formula	symmetry	theory	bulk modulus [GPa]
Co2Al2Cu3	I4mm	PET-OMat-S (machine-learned potential)	150
Zr3VIn2C2	P3m1	r²SCAN	129
YHfSb	P4/nmm	GGA-PBEsol	94
MnRhNiIn	Pmmm	SevenNet-0 (machine-learned potential)	143